Calculated properties

With r²SCAN+rVV10, we obtain for Co3Si (space group P6_3/mmc, no. 194) (+1.5% uniaxial strain along [1-100]) a DOS within ~0.2 eV of EF of 0.914 states/eV per atom, a strain energy Es of 2.792 meV atom⁻¹ and a uniaxial stress (tension positive) of 5.870 GPa.
With OFR2, we obtain for Co5Ir (space group P4/mmm, no. 123) (-1.5% biaxial strain in the (001) plane) a DOS within ~0.2 eV of EF of 1.214 states/eV per atom, a spin polarization P close to the Fermi level of -46.90 % and a largest single-site spin moment (m_max) of 1.735 μ_B.
Calculations on CaPt6B2 (space group P6/mmm) (at 3 GPa) with DFT (r2SCAN) yield a DOS within ~0.2 eV of EF of 0.282 states/eV per atom.
Calculations on Bi2CdSn (space group Fm-3m, no. 225) (at 1.5 GPa) with r²SCAN+SOC yield a DOS within ~0.2 eV of EF of 0.620 states/eV per atom and an average Fermi velocity of 7.184 10⁵ m/s.
Calculations on Cu4GaY5 (space group P4/mmm, no. 123) (+2.4% uniaxial strain along [001]) with DFT (PBEsol) yield a DOS within ~0.2 eV of EF of 0.644 states/eV per atom and a uniaxial stress (tension positive) of 2.296 GPa.
With r²SCAN-L, we obtain for CMg2NSn4 (space group P-3m1, no. 164) a DOS within ~0.2 eV of EF of 0.428 states/eV per atom.
With DFT-LDA, we obtain for Ag2AuCu5 (space group Amm2, no. 38) a DOS within ~0.2 eV of EF of 0.275 states/eV per atom.
With DFT (r2SCAN), we obtain for Ce2O2Cl5 (space group Cmmm) a DOS within ~0.2 eV of EF of 0.796 states/eV per atom.
With hybrid DFT (HSE06), we obtain for Lu2Ni2Zn (space group Immm, no. 71) (-1.5% uniaxial strain along [100]) a DOS within ~0.2 eV of EF of 0.466 states/eV per atom, a strain energy Es of 1.322 meV atom⁻¹ and a uniaxial stress (tension positive) of -1.511 GPa.
Calculations on BNPbPd (space group P4/nmm, no. 129) with hybrid DFT (HSE06) yield a DOS within ~0.2 eV of EF of 0.113 states/eV per atom.
With optPBE-vdW, we obtain for FeGa6Ge2 (space group P-62m, no. 189) a DOS within ~0.2 eV of EF of 0.453 states/eV per atom.
With OFR2, we obtain for AgMnSe2 (space group R3m, no. 160) a DOS within ~0.2 eV of EF of 0.358 states/eV per atom, an average Fermi velocity of 3.718 10⁵ m/s, a spin polarization P close to the Fermi level of 94.36 % and a largest single-site spin moment (m_max) of 3.787 μ_B.